DFT results

cubic gallium vanadate (GaVO4) (F-43m, cubic)
functional: r2SCAN+D3(BJ)
formation energy: -2.25 eV/atom

hexagonal V4ZnSnC2 (P-6m2, hexagonal)
functional: r2SCAN+SOC
formation energy: -0.41 eV/atom